{"formula": "HgSi2O5", "sg": "P21/c", "xc": "DFT (r2SCAN)", "energy of formation [eV/atom]": -2.3}
{"formula": "rhombohedral SiSF8", "sg": "R3", "xc": "r2SCAN+rVV10", "energy of formation [eV/atom]": -2.5}
{"formula": "tetragonal KBaNb2O5F", "sg": "P4/mmm", "xc": "DFT (r2SCAN)", "energy of formation [eV/atom]": -3.0}
{"formula": "rhombohedral Mg3Si(BO3)2(CO3)2", "sg": "R-3", "xc": "r2SCAN+rVV10", "energy of formation [eV/atom]": -2.5}
{"formula": "orthorhombic AlNOF4", "sg": "Cmcm", "xc": "r2SCAN+rVV10", "energy of formation [eV/atom]": -2.4}
{"formula": "hexagonal cerium tantalum sulfide CeTa3S6", "sg": "P6322", "xc": "DFT (r2SCAN)", "energy of formation [eV/atom]": -1.6}
{"formula": "monoclinic silver bismuth oxide AgBiO2", "sg": "P21/m", "xc": "DFT (r2SCAN)", "energy of formation [eV/atom]": -0.9}
{"formula": "trigonal Ta2VMn3 intermetallic", "sg": "P-3m1", "xc": "DFT (r2SCAN)", "energy of formation [eV/atom]": -0.1}
{"formula": "monoclinic Ti2Sn6Ge2O5", "sg": "P21", "xc": "DFT (r2SCAN)", "energy of formation [eV/atom]": -1.4}
{"formula": "monoclinic lanthanum indium oxide La4In2O9", "sg": "P21/c", "xc": "DFT (r2SCAN)", "energy of formation [eV/atom]": -3.0}
{"formula": "tetragonal bismuth iron oxide BiFeO4", "sg": "I41md", "xc": "r2SCAN+U", "energy of formation [eV/atom]": -1.3}
{"formula": "tetragonal strontium titanium antimonide Sr8TiSb", "sg": "P4/nmm", "xc": "DFT (r2SCAN)", "energy of formation [eV/atom]": -0.2}